Compound & System & Theory & Remark & Activation barrier (from the start of the path) [eV] & Overall barrier (largest rise from any state to a later one, desorption included) [eV] \\
\hline
α-cristobalite SiO2(101) with 4.9 single silanols per nm² & reaction O-H* + Nb(NtBu)(NEt2)3 → O-Nb(NtBu)(NEt2)2* + HNEt2 (first ligand exchange), 1.63 nm² cell & r2SCAN+rVV10 & this method missed its lab check on barriers; no saddle was found; the barrier from the intact adsorbed state is unknown & 0.00 & 0.45 \\